NH2/NH-terminated β-Si3N4(0001) (6.0 and 6.0 nm⁻², respectively), reaction N-H* + Ge(OMe)4 → N-Ge(OMe)3* + MeOH (first ligand exchange), cell area 1.50 nm² by HSE06-D3(BJ)//r2SCAN+rVV10 (remark: not checked against measurements) => adsorption energy prior to reaction (negative values indicate binding) -0.78 eV, net energy change from isolated reactants to isolated products -0.53 eV, energy of the separated products relative to the separated reactants for the best site identified -0.61 eV, energy change on going from infinitely separated reactants to surface-bound products, before any desorb -0.78 eV, desorption energy of the gas-phase product 0.25 eV
gas-phase ion-pair formation e⁻ + PhNMe2 → C8H10N⁺ (SMILES [CH2]N(C)c1ccccc1) + H⁻ + e⁻, parent molecule: N,N-dimethylaniline by CCSD(T)//ωB97X-D3(BJ) (remark: not checked against measurements) => thermochemical reaction threshold ΔE(0 K) 8.65 eV
the aqueous cleavage of the Si-Br bond of Si(SiH3)3-Br (a cluster model of silicon after a halogen's etch) by HF2⁻, 1 further explicit water, etchant at 1 mol/L, associative path by ωB97M-V/SMD//B3LYP-D4 (remark: this method missed its lab check; the change with temperature is unreliable; rough, as its top isn't a saddle; with so few waters the barrier may be far off) => activation free energy at 80 °C (largest rise from the reactants or any earlier minimum) 38.1 kJ mol⁻¹, common logarithm of the transition-state theory (TST) rate per bond per second in 1 molar etchant at 80 °C 7.2
amorphous In-Ga-Zn oxide (In:Ga:Zn = 5:1:3), Zn atom (bonded to 4 O; 3.96 Å from the defect) at an O vacancy with one H 2.5 Å away (charge -1; as H on metal; the missing O was bonded to 2 In, 1 Ga and 1 Zn; the metals nearest to the vacant site are In at 1.8 Å, In at 1.9 Å, In at 2.7 Å, In at 3.3 Å and Ga at 3.6 Å) by HSE06 on r2SCAN geometries (remark: such values missed their lab check; a learned potential made the glass; it may ionize in a larger cell; metals trap two of the electrons, and in HSE06 such forms are almost never as stable as charge +1) => ⁶⁷Zn C_Q 13.4 MHz
amorphous In-Zn-O with In:Zn = 1:3, H atom (neighbours In at 1.84 Å (which has 3 O), In at 1.87 Å (4 O); nearest O at 2.58 and 2.62 Å) at an O vacancy holding two H (charge 0; as two H on metals; the missing O was bonded to 3 In and 1 Zn; nearest metals In at 1.7 Å, Zn at 2.3 Å, In at 2.4 Å, In at 2.7 Å and In at 3.6 Å) by r²SCAN (remark: such values missed their lab check, which had only other elements; a learned potential made the glass) => ²H QCC (C_Q) 0.068 MHz, electric field gradient asymmetry parameter 0.28
sapphire (aluminium oxide), Ca_Al-Si_Al, defect charge +1, electron spin 1/2, point symmetry ~C1 by DD-PBE0 on HSE06 geometries => total aluminum spin population -0.02 electrons, total calcium spin population 0.01 electrons, total oxygen spin population 1.00 electrons, total silicon spin population 0.00 electrons
AuAl2 (space group Fm-3m), K migration by the vacancy mechanism, on Al's site, paired with a vacancy of Al by RPBE on r2SCAN geometries (remark: not checked against measurements; may not be converged with the cell's size) => Eb(solute–vacancy), with Eb > 0 for attraction 1.34 eV
interstitial H near the interface of HfO2 on In-terminated InP(001), 1.3 Å into the InP from interface 2, the lower cation-terminated (001) face of InP against HfO2, bonded to 1 O at charge +1, bonded to 1 Hf + 1 In at charge -1 by HISS (remark: one site in one model; a metastable level in HSE06; its depth differs with its charge; the same calculation in HSE06 missed its lab check) => trap energy ET − EV for the 0/-1 transition, with respect to the InP valence band 0.88 eV
cobalt disilicide (space group Fm-3m), (111) cleavage with C replacing Si atoms at the fracture plane, CaF2-type structure, C areal density 2.05 nm⁻² or 1 per 4 in-plane primitive cells, neutral supercell, cut between layers spaced 1.53 Å, Si outermost on both faces by PBEsol on rescaled r2SCAN geometries (remark: not checked against measurements; may be of another magnetic state) => change in work of separation per C solute atom vs. the undoped crystal, without surface relaxation 0.56 eV, critical stress σc for rigid cleavage, estimated at the r²SCAN peak-stress opening 31.3 GPa, peak traction change Δσ_max/σ_max,0 relative to the pure crystal (estimated at the r²SCAN peak opening) 7.2 %
monoclinic hafnium dioxide (space group P21/c), F_O-Nb_Hf, charge -1, spin 1/2, on the O site with 3 Hf at a mean 2.08 Å, about C1 symmetry, nucleus: Hf with 7 O at 2.04 to 2.29 Å, 3.31 Å from the atom with the most spin by DD-PBE0 on HSE06 geometries (remark: hardly checked against measurements for such a metal; this charge is never the stable one; the isotropic part lacks core polarization) => isotropic component of the ¹⁷⁷Hf hyperfine tensor 7.66 MHz, axial part (A∥ − A_iso)/2 of the ¹⁷⁷Hf hyperfine tensor 0.38 MHz
tetragonal barium titanium oxide (space group P4mm), Au_Ti center by G0W0 from r2SCAN + r2SCAN relaxation energies (remark: the perfect host is probably unstable at 0 K; spin-orbit coupling matters here, and is left out; less sure for a partly filled d or f shell; the host's gap is unsure; not converged with the cell's size; not checked against measurements) => E(+/-) - E_VBM 1.07 eV, E(-/2-) - E_VBM 2.11 eV, E(2-/3-) - E_VBM 2.63 eV
bilayer of GaSe-type GaInSe2 (Se-Ga-In-Se from the bottom) in AbbA BaaB stacking, sites labeled bottom to top, uppercase for anions and lowercase for cations by HSE06 on r2SCAN+rVV10 geometries (remark: not checked against measurements) => calculated bandgap energy 1.87 eV
ordered Hf0.5Zr0.5O2 (space group Pc), C_O-Y_Hf, polar orthorhombic phase, Hf and Zr in alternate (001) planes, charge 0, spin 1/2, on the O site with 2 Hf and 2 Zr at a mean 2.19 Å, about C1 symmetry, nucleus: O with 2 Zr at 2.10 to 2.17 Å, 1 Hf at 2.18 Å and 1 Y at 2.23 Å, 2.89 Å from the atom with the most spin by HSE (remark: this charge is never the stable one) => smallest-magnitude principal value of the ¹⁷O hyperfine tensor -3.79 MHz, intermediate-magnitude principal value of the ¹⁷O hyperfine tensor -3.88 MHz, ¹⁷O principal hyperfine coupling constant (largest in magnitude) -10.3 MHz, core spin-polarisation contribution to A_iso(¹⁷O) 1.47 MHz
AlH(CH3) adsorbed on the Br-precovered (8.6 nm⁻²), Al/Sc-terminated Al3Sc(111) surface, supercell area of 1.16 nm² by RPBE//rev-vdW-DF2 (remark: the same calculation in rev-vdW-DF2 missed its lab check on clean surfaces; an adsorbed state may be short-lived) => E_form (ref. Al(s), CH4(g)) 1.21 eV, ΔΔE_ads vs. clean surface (positive = weaker binding) 1.15 eV
P_Ru substitutional defect at the Σ7 (321)[-111] symmetric tilt GB in RuAl (CsCl type), one impurity atom per 1.00 nm² by GGA-PBEsol (remark: not checked against measurements) => solute segregation energy to the energetically preferred site from a substitutional site in bulk RuAl (negative if bound) -1.31 eV
α-AlF3 (space group R-3c), Pb on Al's site by DD-RSH-CAM (remark: this method missed its lab check on levels) => ZPL position for hole capture by a center of charge 0 7.90 eV, relaxation energy for hole capture in charge state 0 2.18 eV, mean phonon energy Eph for capture of a hole by the 0 charge state 79 meV, Huang–Rhys factor S (lower bound, hole capture, q = 0) 27.7, classical NMP hole-capture barrier (initial charge state 0) 3.75 eV, luminescence band maximum for radiative capture of a hole by the defect with charge 0 5.72 eV
bare GaP(110), etch step CH3Cl(g) → CH3 (on 1 P) + Cl (on 1 Ga) (CH3Cl breaking its C-Cl bond), 1.25 nm² cell by transition-state theory on HSE06-D3(BJ)//r2SCAN+rVV10 (remark: not checked against measurements) => common logarithm of the reaction frequency per free site in s⁻¹ at 25 °C, gas supplied at 1 Torr -1.5, common logarithm of the reaction frequency per free site in s⁻¹ at 250 °C, gas supplied at 1 Torr -0.1, common logarithm of the reaction frequency per free site in s⁻¹ at 600 °C, gas supplied at 1 Torr 0.8, log10 of the first-order rate constant in s⁻¹ for reaction of the adsorbed reactant at 25 °C -0.9, log10 of the first-order rate constant in s⁻¹ for reaction of the adsorbed reactant at 250 °C 4.6, log10 of the first-order rate constant in s⁻¹ for reaction of the adsorbed reactant at 600 °C 7.6
amorphous WO3 network, reaction W-O + HBr → W-Br + H-O of one molecule with one W-O bond, typical W–O bond (1.69 Å) whose attacked W has 5 O neighbours and whose leaving O has 1 W neighbours by PBE0-D3(BJ) on r2SCAN+rVV10 geometries (remark: barely checked against measurements; a learned potential made the glass; its cells are open ones, with large voids; probably about 0.2 eV too low, to judge by coupled cluster on molecules; the search is unsure in glasses with a metal; the attacked bond doesn't fully break) => barrier height ΔE‡ relative to the infinitely separated molecule and glass 0.70 eV, reaction barrier measured from the molecule's most stable state beside the bond 1.22 eV
monoclinic zirconium oxide, Ti_Zr-F_i, charge -1, atom: O with 3 Zr at 2.10 to 2.20 Å and 1 Ti at 2.56 Å, 2.6 Å from the defect by PBEsol ΔSCF on r2SCAN geometries (remark: such values missed their lab check) => ΔEB(O 1s) relative to the same site in the perfect lattice -0.49 eV, O 1s core-level binding energy shift relative to the average over O sites in the perfect crystal -0.27 eV
RuF5* + Al* → RuF4* + AlF* on Ru(0001) (13.8 Al/nm² precoverage), supercell area of 1.02 nm² by r2SCAN+rVV10//rev-vdW-DF2 (remark: the same calculation in rev-vdW-DF2 missed its lab check on clean surfaces' barriers; the barrier may be too high, as the path starts above the reactants' lowest state; further bonds break past the saddle) => TS energy shift, covered minus clean surface, gas-referenced -0.43 eV
reaction AlH3(N(CH3)3)* → AlH2(N(CH3)3)* + H* on Mo(110) precovered with 3.6 N(CH3)2 per nm², supercell area of 1.12 nm² by harmonic transition-state theory on optB88-vdW//rev-vdW-DF2 (remark: the same calculation in rev-vdW-DF2 missed its lab check on clean surfaces' barriers; the layer rearranges into a higher form than its reference, and a lower one may exist; it may split as it lands; may be too fast, as any rise to the separated fragments isn't counted) => log10 of the rate constant of the forward reaction in s⁻¹ at 200 °C 12.9, log10 of the rate constant of the forward reaction in s⁻¹ at 300 °C 12.9, log10 of the rate constant of the forward reaction in s⁻¹ at 400 °C 13.0
1L-PtSe2 on polar 1L-Ga2S3 (α-In2Se3 type), (1×1)/(1×1) heterostructure, polar layer lattice-matched by strain, upon switching its polarization from away from to toward PtSe2 by optB86b-vdW (remark: not checked against measurements; sensitive to the choice of valence shells) => change in total energy per unit area 2.21 meV/Å^2
amorphous In-Ga-Zn oxide (In:Ga:Zn = 3:1:1), O atom (neighbours In at 2.04 Å (which has 5 O), In at 2.08 Å (5 O), In at 2.11 Å (5 O); 2.85 Å from the defect) at an O vacancy with one H 3.6 Å away (charge -1; as H on metal; the missing O was bonded to 2 In and 1 Zn; the metals nearest to the vacant site are In at 1.6 Å, In at 2.1 Å, In at 2.2 Å, Zn at 2.6 Å and Zn at 3.1 Å) by r2SCAN ΔSCF (remark: not checked against measurements; a learned potential made the glass; it may ionize in a larger cell; metals trap two of the electrons, and in HSE06 such forms are almost never as stable as charge +1; without the cell's charged background, about 0.2 eV higher per unit of positive charge) => O 1s chemical shift in binding energy, referenced to the average of all O sites in the defect-free film -0.23 eV
surface reaction Ir(CH2CHCH2)3_ads → Ir(CH2CHCH2)2(CH2CCH2)_ads + H_ads on Ir(211) with 5.5 × 10¹⁴ cm⁻² of preadsorbed H, supercell area of 1.82 nm² by harmonic transition-state theory on r2SCAN+rVV10//rev-vdW-DF2 (remark: the same calculation in rev-vdW-DF2 missed its lab check on clean surfaces' barriers; may be too fast, as any rise to the separated fragments isn't counted) => log10 of the rate constant of the forward reaction in s⁻¹ at 200 °C 3.8, log10 of the rate constant of the forward reaction in s⁻¹ at 300 °C 5.3, log10 of the rate constant of the forward reaction in s⁻¹ at 400 °C 6.4
gaseous V(NEtMe)2, name: bis(ethylmethylamido)vanadium by binary-encounter-Bethe (BEB) theory on G0W0 levels//ωB97X-D3(BJ) (remark: not checked against measurements) => total electron impact ionisation cross-section at 8 eV 0.363 Å², total electron impact ionisation cross-section at 10 eV 1.58 Å², total electron impact ionisation cross-section at 12 eV 2.94 Å², total electron impact ionisation cross-section at 15 eV 5.83 Å², total electron impact ionisation cross-section at 20 eV 11.9 Å², total electron impact ionisation cross-section at 30 eV 20.6 Å²
bare θ-TaN(0001), ending in Ta, surface Ta atom (bonded to 3 N, and to O and Mo of the adsorbate; level with the adsorbate-free surface's top heavy atom; one of 2 alike) beside reacted MoO2Cl2 (split into ClMo (on Ta), 2 × O (on Ta) and Cl (on Ta)), adsorbed at an areal density of 1.12/nm² by r2SCAN ΔSCF on r2SCAN+rVV10 geometries (remark: its lab check passed, but had no case like this; the surface is metastable, as it has a lower form; its calibration, in a metal, may not carry over; other products may be lower) => Ta 4f7/2 binding energy (referenced to the Fermi level, calibrated to one measured line) 22.73 eV
quartz (silicon dioxide) (space group P3221), Cd_Si center, charge +1, spin 3/2, about C1 symmetry, nucleus: Cd with 5 O at 2.02 to 2.49 Å, part of the defect, 3.08 Å from the atom with the most spin by DD-PBE0 on HSE06 geometries (remark: a lower, rearranged state exists; the isotropic part lacks core polarization) => A_iso(¹¹¹Cd) 38.7 MHz, anisotropic ¹¹¹Cd hyperfine coupling constant b (A∥ = a + 2b) 1.27 MHz
one Pb atom on free-standing monolayer 1H-MoSe2 with O in place of one Se of the upper face, where it lands from below by r2SCAN+rVV10 => Bader effective charge of Pb, positive for electron loss 0.26 e, Pb magnetic moment (Hirshfeld) 1.40 μB, total magnetisation 2 μB, d_min(Pb–Se) 2.73 angstrom
LiF(100), ligand transfer F* + HI → I* + HF, which hands I to a top Li atom (originally bonded to 5 F), 1.18 nm² cell by HSE06-D3(BJ)//r2SCAN+rVV10 (remark: not checked against measurements; the ligand ends on another atom) => energy of reaction between the separated reactants and the separated products 0.12 eV
Al(CH3)2Cl* → Al(CH3)2* + Cl* on Al/Ir-terminated IrAl(110) with 7.8 Cl/nm² preadsorbed, supercell area of 1.02 nm² by harmonic transition-state theory on r2SCAN+rVV10//rev-vdW-DF2 (remark: the same calculation in rev-vdW-DF2 missed its lab check on clean surfaces' barriers; the layer rearranges into a higher form than its reference, and a lower one may exist; no saddle was found on the path; may be too fast, as any rise to the separated fragments isn't counted) => decadic logarithm of the reactive sticking coefficient at 300 °C in the absence of blocking by the layer -20.1
intermediate in the aqueous cleavage of the Si-O bond of Si(OH)2F-OH by two HF, 3 further explicit waters, etchant at 1 mol/L, its parts already together, associative path; at this point: adduct by B3LYP-D4/C-PCM => Si–O(leaving group) distance 1.854 angstrom
N substituting for O near the a-HfO2/a-In2O3 interface, 5.5 Å deep in a-In2O3, measured from interface 1 by r²SCAN (remark: one site in one model; one charge is only metastable; the glass itself may hold the carrier; includes a wider rearrangement of the stack; an unsure charge correction; the same calculation in HSE06 missed its lab check) => trap energy ET − EV for the +7/+6 transition, with respect to the a-In2O3 valence band 1.17 eV